Simulation summary

Rb3Li2I5 (Immm); LDA (remark: doubtful: it includes the strain energy of another functional's geometry); ΔHf: -1.6 eV atom⁻¹
Ag1 Cu1 Ti8 Zn2 (I4/mmm); PBEsol; ΔHf: -0.1 eV atom⁻¹
PdGeSe4 (P2/m); MS-PBEl (remark: doubtful: it includes the strain energy of another functional's geometry); ΔHf: -0.2 eV atom⁻¹
Ca2 Pd3 Si1 (R-3m); LDA; ΔHf: -0.9 eV atom⁻¹
K3 Sb1 Te3 (R3m); SevenNet-0 (machine-learned potential); ΔHf: -0.8 eV atom⁻¹
As1 Ga1 In1 P1 (R3m); HSE06; ΔHf: -0.4 eV atom⁻¹
MgZn4Se2STe2 (Cm); SevenNet-0 (machine-learned potential); ΔHf: -0.7 eV atom⁻¹
Co1 Cu1 Ru2 (R-3m); r2SCAN+rVV10 (remark: doubtful: it includes the strain energy of another functional's geometry); ΔHf: 0.3 eV atom⁻¹
O6 Si1 Sn2 Zr1 (R3); rVV10; ΔHf: -2.4 eV atom⁻¹
Li2 O3 Sn1 (Cmc21); WC (remark: doubtful: it includes the strain energy of another functional's geometry); ΔHf: -1.8 eV atom⁻¹
B2NP (Pmn21); HSE06; ΔHf: -0.3 eV atom⁻¹
Ag1 Al3 Zr2 (R-3m); LDA (remark: doubtful: it includes the strain energy of another functional's geometry); ΔHf: -0.5 eV atom⁻¹